First-principles data

Calculations on hexagonal CaLaPt2Ni6B2 (space group P6/mmm, hexagonal) ((0001) biaxial strain, ε = +1%) with r2SCAN yield a strain normal to the (0001) plane of -0.648 %.

With PBEsol, we obtain for NaBiS2 (space group I41/amd) (+1% uniaxial strain along [110], other dimensions held) a mean distance to the nearest neighbour of 2.804 Å, a shortest distance from S to its first shell of neighbours of 2.796 Å and a longest distance from S to its first shell of neighbours of 3.013 Å.

With PET-OMAD-S (machine-learned potential), we obtain for tetragonal BaAl4 (space group I4/mmm, tetragonal) ((001) biaxial strain, ε = +1.5%) (remark: without LO-TO splitting) a top optical phonon of 313 cm-1.

Calculations on triclinic PdAlCl6 (space group P-1, triclinic) with PBEsol (remark: doubtful: the average over energy may be far from the value at the Fermi level itself, and can even change the other way) yield a density of states within about 0.2 eV of the Fermi level of 0.647 states/eV per atom.

With mBEEF, we obtain for In4GaAs4P (space group R3m) a volume of 26.9 Å³/atom.

With MEAM (force field), we obtain for tetragonal MoPd8 (space group I4/mmm, tetragonal) (under biaxial strain of +1.5% in the (001) plane, other dimensions fixed) an energy relative to the unstrained cell of 8.519 meV/atom and a mean in-plane stress, positive in tension of 5.909 GPa.

Calculations on tetragonal Ba2Ag3Se2P2 (space group I4/mmm, tetragonal) with PET-MAD-S 1.6 (machine-learned potential) yield a lowest optical phonon at the zone centre (negative if imaginary) of -116.1 cm⁻¹.

With r2SCAN, we obtain for orthorhombic Ca2RuPdZn (space group Imm2, orthorhombic) an energy of formation of -0.30 eV/atom.

With CHGNet 0.3.0 (machine-learned potential), we obtain for V2WN3 (space group P3) (+2% biaxial strain in the (0001) plane) an energy relative to the unstrained cell of 6.175 meV/atom and a mean in-plane stress, positive in tension of 3.569 GPa.

Calculations on tetragonal CsMg4SbP2 (space group P4/mmm, tetragonal) with PBEsol (remark: doubtful) yield a mean electronic relative permittivity of 7.507 and a long-wavelength refractive index (mean over directions) of 2.740.

Calculations on trigonal PdNi8CuSn2 (space group P3m1, trigonal) with HSE06 yield a density of states within about 0.4 eV of the Fermi level of 0.592 states/eV per atom.

Calculations on hexagonal SrPd3Cu2 (space group P6/mmm, hexagonal) with PET-OMat-S (machine-learned potential) yield a bulk modulus of 95 GPa.

Calculations on monoclinic Pb3Sn2ZnS6 (space group C2/m, monoclinic) with PET-OMAD-S (machine-learned potential) yield a lowest optical phonon at the zone centre (negative if imaginary) of -90.97 cm⁻¹.

With rev-vdW-DF2, we obtain for rhombohedral Na2PdBr6 (space group R-3, rhombohedral) an elastic constant C33 of 21.25 GPa, an elastic constant C44 of 9.41 GPa and a Poisson's ratio (Hill average) of 0.294.

With HSE06, we obtain for InAl4P2As3 (space group I-4m2) a volume of 22.9 Å³/atom.

Calculations on tetragonal SrCu2O2 (space group I41/amd, tetragonal) ((100) biaxial strain, ε = +3%) with rigid-ion Morse (force field) yield a volume of 14.3 Å³/atom.